{"formula": "Cr-Pt compound CrPt5", "sg": "#65", "xc": "PET-OMat-S (machine-learned potential)", "formation energy per atom [eV/atom]": -0.2}
{"formula": "Fe5Pt4Ni7", "sg": "Pmmm", "xc": "GAM", "remark": "doubtful: it includes the strain energy of another functional's geometry", "formation energy per atom [eV/atom]": -0.1}
{"formula": "Pd8CuSi2", "sg": "Immm", "xc": "r2SCAN meta-GGA", "formation energy per atom [eV/atom]": -0.4}
{"formula": "La-Rh-Au compound La2Rh2Au", "sg": "#127", "xc": "SevenNet-l3i5 (machine-learned potential)", "formation energy per atom [eV/atom]": -0.8}
{"formula": "Ca6S2OCl6", "sg": "P-31m", "xc": "r2SCAN+D3(BJ)", "formation energy per atom [eV/atom]": -2.7}
{"formula": "Bi3 Ca4 O14 Sb1", "sg": "#12", "xc": "r2SCAN meta-GGA", "formation energy per atom [eV/atom]": -2.0}
{"formula": "As1 Sb4 Y5", "sg": "#139", "xc": "vdW-DF3-opt1", "remark": "doubtful: it includes the strain energy of another functional's geometry", "formation energy per atom [eV/atom]": -1.3}
{"formula": "η-AuSn4", "sg": "#68", "experiment": "AuSn4 (η, Aea2): formation enthalpy -38.7 kJ/mol, or -0.0802 eV/atom (273 K)", "xc": "SevenNet-l3i5 (machine-learned potential)", "formation energy per atom [eV/atom]": -0.1}
{"formula": "Ti-Mn-W-Co compound Ti8MnWCo2", "sg": "#12", "xc": "DFT-LDA", "formation energy per atom [eV/atom]": -0.2}
{"formula": "Hg5 Se3 Te2", "sg": "#44", "xc": "GGA-PBEsol", "formation energy per atom [eV/atom]": -0.2}
{"formula": "Cd2Zn3S3Se2", "sg": "Imm2", "xc": "r2SCAN+SOC", "remark": "doubtful: it includes the strain energy of another functional's geometry", "formation energy per atom [eV/atom]": -0.9}
{"formula": "strontium gold zinc silicide (SrAuZnSi2)", "sg": "#119", "xc": "rev-vdW-DF2", "remark": "doubtful: it includes the strain energy of another functional's geometry", "formation energy per atom [eV/atom]": -0.4}